Calculated properties

Bi6 O16 P2 Ti1 in No. 5 by DD-RSH-CAM with spin-orbit coupling → computed energy gap 4.72 eV
Mg3 Te4 Zn1 in No. 215 by DD-RSH-CAM with spin-orbit coupling → computed energy gap 3.18 eV
K2 Mg1 Te2 in No. 72 by HSE06 hybrid DFT → computed energy gap 3.26 eV
Cs1 N1 O3 in No. 59 by HSE06 hybrid DFT → computed energy gap 5.23 eV